Calculated properties

ZrO2:Sn (Pca2₁, Sn on 12.5% of cation sites), stress-free, one quasi-random Zr28Sn4O64 cell, uniform polarization reversal with oxygen crossing the cation planes, through Pbcm
functional: DFT (r2SCAN)
remark: the same calculation in r2SCAN+rVV10 missed its lab check; real films switch at far lower fields
E_c,int from the path's maximum slope, forward direction: 13.6 MV/cm
backward-switching intrinsic E_c, from the steepest gradient of the energy–polarization path: 13.7 MV/cm

gas-phase ion-pair formation e⁻ + Zr(NH2)2(NMe2) → Zr(NH2)(NMe2)⁺ + NH2⁻ + e⁻
functional: r²SCAN-D4//ωB97X-D3(BJ)
remark: not checked against measurements
E_th (thermochemical, 0 K): 9.45 eV

two-layer vdW heterostructure stacked AbA CaC with WSe2 beneath H-MoSTe (Te-Mo-S from the bottom), sites lettered from the bottom, anions in capitals, strained to a common lattice
functional: rev-vdW-DF2
remark: not checked against measurements; sensitive to the choice of valence shells
energy relative to AbA BcB stacking: -6.61 meV per unit cell
vertical separation between the closest atomic planes of neighboring layers: 3.362 Å

methylated amorphous SiO2 with 2.8 × 10¹⁴ Si-CH3/cm² and 1.4 × 10¹⁴ OH/cm² (SiOCH model), reaction Mo(cht)(CO)3 → Mo(cht)(CO)2* + CO (Mo(cht)(CO)3 = tricarbonyl(cycloheptatriene)molybdenum), 1.45 nm² cell, gas at 10 Pa
functional: transition-state theory on optB88-vdW//r²SCAN+rVV10
remark: r2SCAN+rVV10 missed its lab check on sticking probabilities; one patch of a glass that a learned potential made; the slab may have a lower form; with estimated vibrations
log10 of the net turnover frequency in s⁻¹ at 150 °C, neglecting competing reactions: -11.1
log10 of the net turnover frequency in s⁻¹ at 250 °C, neglecting competing reactions: -9.3
log10 of the net turnover frequency in s⁻¹ at 350 °C, neglecting competing reactions: -8.0
log10 of the net turnover frequency in s⁻¹ at 450 °C, neglecting competing reactions: -7.0

FeSi-type ruthenium monosilicide, Ti in an interstitial position
functional: hybrid DFT (HSE06)
remark: a lower state may be missing; a further charge may be stable; this method missed its lab check
q_min (lowest stable charge state): 0.00 e

cubic copper (space group Fm-3m), in shear on (110) along [001], other stresses relaxed
functional: DFT (r2SCAN)
frequency of the softest non-translational phonon mode in a small supercell under 14% shear strain (negative values denote imaginary modes): 2.00 THz
frequency of the softest non-translational phonon mode in a small supercell under 17.5% shear strain (negative values denote imaginary modes): 1.22 THz

(Sr, Zr)-codoped w-AlN with Sr on 25% and Zr on 25% of cation sites, stress-free, one quasi-random Al24Sr12Zr12N48 cell
functional: DFT (PBEsol)
remark: the same calculation in r2SCAN+rVV10 missed its lab check
ε_∞,⊥: 6.25
optical dielectric constant along the c-axis: 6.36

the gas-phase reaction Zr(OiPr)4 → Zr(OH)(OiPr)3 + propene
functional: PBE0-D3(BJ)
remark: not checked against measurements; a structure keeps a stray imaginary mode
ΔH(298 K) of reaction: 78.2 kJ/mol
entropy of reaction at 298 K and 1 bar: 187 J/(mol K)

gas-phase reaction In(NHMe)3 → InH(NHMe)2 + HN=CH2
functional: ωB97M-V//PBE0-D3(BJ)
remark: not checked against measurements
ΔH‡_298K for a single step: 165.7 kJ/mol
G_TS − G_reactants at 298 K and 1 bar, single step: 169 kJ/mol
G_TS − G_reactants at 500 K and 1 bar, single step: 170 kJ/mol
G_TS − G_reactants at 700 K and 1 bar, single step: 171 kJ/mol

monoclinic hafnia, O-site vacancy, on the O site with 4 Hf neighbours at a mean 2.20 Å, net spin 0 μB at charge 0 and 1 μB at charge -1
functional: HISS + one-dimensional multiphonon theory with HSE06 coupling
remark: such values missed their lab check badly, and real capture can be far faster
direct MPE electron capture cross section at 300 K (initial charge 0): 4.5e-15 cm²

gas-phase conversion of In(CH3)3 to In(SiHCl2)(CH3)2 via silylation by SiH2Cl2 with release of CH4
functional: ωB97X-D3(BJ)
distance between the In and C atoms of the reacting bond in the first reactant: 2.15 Å
Mayer's bond order for the reacting indium-carbon bond in the first-listed reactant: 1.03
Hirshfeld charge of In in the first reactant: 0.60 e
internuclear distance of the reacting H–Si bond in the second reactant: 1.47 Å
Mayer bond index for the H-Si bond that reacts in the second reactant: 0.94

La-for-Hf substitution at the (100)-plane 180° ferroelectric domain wall in o-phase (Pca2_1) Hf0.5Zr0.5O2, with the tetragonal pattern kept and the polar layers in register, cations ordered in planes that alternate along c, charge -1, defect at (0, 0, 0) of the non-polar parent's cell, one defect per 51 Å² of wall
functional: LDA on r²SCAN+rVV10 geometries
remark: not checked against measurements; the fixed cell favours places midway through a step; uncorrected for its images' field, which can attract the wall
E_b to the domain wall (positive if attractive): 0.064 eV

N-site Ni substitutional in a freestanding hexagonal BN sheet
functional: r²SCAN+rVV10
remark: a lower bound, as the guest's own compounds aren't counted; not checked against measurements
energy of formation when neutral, boron-rich, taking nickel from its fcc crystal: 5.23 eV
energy of formation when neutral, nitrogen-rich, taking nickel from its fcc crystal: 7.92 eV

c-silicon, substitutional Pd, in its lowest form at each charge
functional: hybrid DFT (HSE06)
remark: the spin is unsure
hydrostatic strain-induced shift in formation energy for charge state q = 0 at ΔV/V = -1.5%: -23 meV
hydrostatic strain-induced shift in formation energy for charge state q = 0 at ΔV/V = +1.5%: 18 meV
change in defect formation energy at -2% biaxial strain in the (001) plane, most favorable orientation, charge state 0: -418 meV
change in defect formation energy at +2% biaxial strain in the (001) plane, most favorable orientation, charge state 0: -147 meV
E_form(ε = -1%) − E_form(ε = 0), uniaxial σ ∥ [110], q = 0, lowest-energy orientation: -92 meV
E_form(ε = +1%) − E_form(ε = 0), uniaxial σ ∥ [110], q = 0, lowest-energy orientation: -88 meV

dissociation of adsorbed Ti(NH2)F4 into adsorbed Ti(NH2)F3 and F on the N/Ti-terminated TiN(100) surface
functional: optB88-vdW//rev-vdW-DF2
remark: this method puts whole depositions too far uphill
ΔE of reaction with adsorbates at infinite separation: -0.10 eV

neutral Te atom interacting with a neutral Os atom in vacuum, lowest electronic state found, relative to the separate atoms
functional: scalar-relativistic CCSD(T)
remark: not checked against measurements; lacks spin-orbit coupling, which matters here
interaction energy at a separation of 1.2 Å: 131.0 eV
interaction energy at a separation of 1.3 Å: 85.30 eV
interaction energy at a separation of 1.4 Å: 54.29 eV
interaction energy at a separation of 1.5 Å: 33.70 eV
interaction energy at a separation of 1.6 Å: 20.23 eV
interaction energy at a separation of 1.8 Å: 5.814 eV